Task: estimate the r2SCAN+rVV10 result for C3H6Br2Cu2N6 (space group P21/m) (remark: elastically unstable).
Answer: density 3.09 g/cm³